Computed values

the study of doping limits (r²SCAN+rVV10, against HSE06's band edges) run on CuTiPS5 (No. 2) finished: n-type doping limit (E_CBM − E_F) = -0.31 eV, E_F − E_V at the p-type doping limit = 0.14 eV
r2SCAN run on CeNiC2 (No. 38) (remark: the magnetic order is undecided) finished: maximum local magnetic moment = 0.76 μ_B, μ_0M_s = 0.00 T, magnitude of the spin polarisation P at the Fermi energy = 0.00 %
r²SCAN+U+rVV10 run on MnTiSe4 (P2/m) finished: mean atomic volume = 22.0 Å^3/atom
r2SCAN run on α-GaPO4 (No. 152) finished: calculated density = 3.56 g cm⁻³, energy above the convex hull of competing phases = -59 meV/atom, energy of cohesion = 5.21 eV atom⁻¹; vs experiment: density 3.567 g/cm³ (trigonal)
r2SCAN run on Au10In3 (No. 176) finished: net spin moment = 0.00 Bohr magnetons per atom
r2SCAN run on V4W3Al (R3m), (0001) surface (remark: on the V side of (0001), O next to V, H to V and W) finished: H2O dissociated-state energy with the fragments next to each other (r2SCAN meta-GGA) = -2.56 eV
BEEF-vdW, on RPBE's structures run on Pt3Ge2 (No. 63), (110) slab finished: O adsorption energy (BEEF-vdW) = 0.54 eV, E_ads of CO (BEEF-vdW) = -0.75 eV, ΔΔE_ads(O − CO) from DFT with BEEF-vdW = 1.28 eV
r2SCAN run on PbNd2Si2S8 (No. 9) finished: bulk modulus B_0 = 45 GPa